Calculations on single Ne atom on free-standing 1H-MoS<sub>2</sub> (monolayer), two S vacancies, one per face, at the shortest possible distance with HSE06-D3(BJ) on r2SCAN+rVV10 geometries (remark: r2SCAN+rVV10 missed its lab check on the few such cases measured; bonds of the sheet break open; assumes that the spin changes freely; partly strain, at r2SCAN+rVV10's lattice constant) yield an energy barrier E<sub>b</sub> for crossing the membrane from the physisorption well of 5.55 eV.